Simulation summary

Rh7Sn3B2 (space group Cmmm) | DFT (r2SCAN) | reflectivity (450 nm) 51 % | reflectivity (550 nm) 56 % | reflectivity (633 nm) 60 % | reflectivity (650 nm) 61 %
monoclinic BaSeS2 (space group #15) | r2SCAN+rVV10 | nearest-neighbour bond length d(Se–S) 2.24 angstrom | nearest-neighbour bond length d(Ba–S) 3.13 angstrom
cubic TlUO3 (space group #221) | r2SCAN+U | m*_DOS (electrons) 12 mₑ | CB effective density of states at 300 K 1e+21 cm⁻³ | gap to the next-higher conduction band in the same spin channel 0.00 eV | effective mass of a hole (m*_h) 12 mₑ | hole DOS mass m_dh 11 mₑ | effective density of states in the valence band at 300 K 9.6e+20 cm⁻³
LaHo2TaO7 (space group Cmcm) | DFT (r2SCAN) | average net Bader charge per La atom 2.16 e | average net Bader charge per Ho atom 2.21 e | average net Bader charge per Ta atom 3.04 e | average net Bader charge per O atom -1.37 e
hexagonal Ti6BBi2 (space group #189) | DFT (r2SCAN) | 3d orbital population per Ti atom (occupied states) 3.0 | DOS-weighted average of E − E_F over occupied Ti 3d states -1.56 eV | 2p orbital population per B atom (occupied states) 2.8 | DOS-weighted average of E − E_F over occupied B 2p states -2.69 eV | 6s orbital population per Bi atom (occupied states) 1.6 | DOS-weighted average of E − E_F over occupied Bi 6s states -12.10 eV
CaLa2YSb4 (space group P2/m) | r2SCAN+rVV10 | average volume of calcium atoms by Bader partitioning 14.9 Å³ | average volume of lanthanum atoms by Bader partitioning 24.2 Å³ | average volume of yttrium atoms by Bader partitioning 17.5 Å³ | average volume of antimony atoms by Bader partitioning 45.4 Å³
orthorhombic Ca2AuGa5 (space group #63) | DFT (r2SCAN) | single-crystal elastic constant C44 33.0 GPa | single-crystal elastic constant C55 40.2 GPa | single-crystal elastic constant C66 30.8 GPa
hexagonal Hf (space group #194) | DFT (r2SCAN) | Hf 5d partial density of states at the Fermi level per eV per Hf atom 0.94